DFT results

## clean GaAs(001)-c(4×4)β, reaction H2S(g) → SH* + H* (dissociative adsorption) at the two atoms of one dimer (bare As and bare As), the dimer is the middle one of its block, 1.28 nm² cell
transition-state theory on HSE06-D3(BJ)//r²SCAN+rVV10 results
remark: r2SCAN+rVV10 missed its lab check on barriers
log10 of the rate of crossing the barrier in s⁻¹ (from the gas at 1 Torr, per free site, 400 °C): -6.1
log10 of the rate of crossing the barrier in s⁻¹ (from the gas at 1 Torr, per free site, 550 °C): -4.4
log10 of the rate of crossing the barrier in s⁻¹ (from the gas at 1 Torr, per free site, 700 °C): -3.2
log10 of the rate constant of crossing the barrier in s⁻¹ (from the adsorbed state, 400 °C): 0.8
log10 of the rate constant of crossing the barrier in s⁻¹ (from the adsorbed state, 550 °C): 2.7